First-principles data

A Sc substitutional on Hf (Sc(Hf)) in m-HfO2 (charge -1) was studied in HSE06, where its Sc-O bond length (2 nearest O atoms) equals 2.06 Å, its Sc–O bond-stretching force constant (2 nearest O neighbours) equals 4.1 eV/Å², its d(Sc–O) for the 3rd nearest O atom equals 2.14 Å, its Sc–O stretching force constant for the 3rd nearest O atom equals 2.2 eV/Å², its 4th shortest Sc–O interatomic distance equals 2.17 Å and its bond-stretching force constant k between Sc and its 4th closest O atom equals 1.5 eV/Å².